DFT results

According to r²SCAN+rVV10, the ligand transfer O* + TiF4 → O-TiF3* + F*, which hands F to a top In atom (originally bonded to 5 O) on bare bixbyite In2O3(111) (1.78 nm² cell) (remark: the ligand ends on another atom) has a F-In distance in the product between the atoms that were meant to bond of 3.61 Å and a product-state length of the new Ti-O bond of 1.79 angstrom.